At the r2SCAN+SOC level, a neutral vacancy on the Ga sublattice in titanium gallium germanide Ti₂GaGe₃ (Amm2) (relative to the pure elements, supercell of 54 atoms) (remark: doubtful: it includes the strain energy of another functional's geometry) shows a defect formation enthalpy ΔHf of 1.25 eV. According to r2SCAN+D3(BJ), a neutral vacancy on the Hf sublattice (next to 6 S) in Sn₃Hf₂S₄Se₆ (P3m1) (relative to the pure elements, supercell of 45 atoms) has a defect formation enthalpy ΔHf of 9.61 eV. According to GGA-PBEsol, neutral interstitial H in cesium silver chloride Cs₂AgCl₃ (Pnma) (relative to the pure elements, supercell of 48 atoms) has a defect formation enthalpy ΔHf of 1.41 eV. At the GGA-PBEsol level, a neutral Rb vacancy in hcp Rb (P63/mmc) (36-atom cell, from the pure elements) shows a defect formation enthalpy ΔHf of 0.32 eV. In the lab, Rb (Im-3m) shows a vacancy formation energy of 0.27 eV. According to HSE, a neutral vacancy on the N sublattice in Zr₆C₃N₂ (C2/m) (relative to the pure elements, supercell of 33 atoms) (remark: doubtful: it includes the strain energy of another functional's geometry) has a defect formation enthalpy ΔHf of 3.72 eV. At the AM05 level, a neutral N vacancy (site 2 of 3) in ZrTi7N8 (Cmmm) (32-atom cell, from the pure elements) (remark: doubtful: it includes the strain energy of another functional's geometry) shows a defect formation enthalpy ΔHf of 3.27 eV. At the r²SCAN level, a neutral vacancy on the Si sublattice (site 6 of 9) in ordered Sn₀.₀₆₂₅Ge₀.₁₂₅Si₀.₈₁₂₅ (Cm) (relative to the pure elements, supercell of 32 atoms) (remark: doubtful: it includes the strain energy of another functional's geometry) shows a defect formation enthalpy ΔHf of 2.09 eV. At the r2SCAN+SOC level, a neutral vacancy on the Rh sublattice (next to 3 Ga, 4 La and 3 Rh) in intermetallic La₃Rh₄Ga₂ (C2/m) (relative to the pure elements, supercell of 27 atoms) (remark: doubtful: it includes the strain energy of another functional's geometry) shows a defect formation enthalpy ΔHf of 1.26 eV. At the rMS-RPBEl level, a neutral Si antisite on the Sn site in zirconium tin silicide Zr₅Sn₃Si (P6₃/mcm) (relative to the pure elements, supercell of 36 atoms) (remark: doubtful: it includes the strain energy of another functional's geometry) shows a defect formation enthalpy ΔHf of 0.10 eV. According to GGA-PBEsol, a neutral O vacancy (site 3 of 8) in Ti3SiO8 (Cm) (36-atom cell, from the pure elements) has a defect formation enthalpy ΔHf of 5.76 eV. According to r²SCAN, a neutral Y-on-Al antisite in YNb2Al4 (I4/mmm) (28-atom cell, from the pure elements) has a defect formation enthalpy ΔHf of 2.57 eV. According to MACE-MPA-0 (machine-learned potential), a neutral vacancy on the P sublattice (site 5 of 7) in Al₂Ga₆NP₇ (Pm) (relative to the pure elements, supercell of 32 atoms) has a defect formation enthalpy ΔHf of 2.39 eV. According to PET-OMat-S (machine-learned potential), a neutral vacancy on the N sublattice in Zn₂AcPN₄ (I4̄2m) (relative to the pure elements, supercell of 32 atoms) has a defect formation enthalpy ΔHf of 2.65 eV. According to GGA-PBEsol, a neutral H interstitial in Na2MnSnO4 (P2/m) (32-atom cell, from the pure elements) has a defect formation enthalpy ΔHf of 1.35 eV. At the GGA-PBEsol level, a neutral Zn vacancy in ZnIn2Se4 (P-42m) (28-atom cell, from the pure elements) shows a defect formation enthalpy ΔHf of 3.05 eV. According to HSE, a neutral vacancy on the Te sublattice in Y₄As₃Te (Pmmm) (relative to the pure elements, supercell of 32 atoms) (remark: doubtful: it includes the strain energy of another functional's geometry) has a defect formation enthalpy ΔHf of 3.67 eV.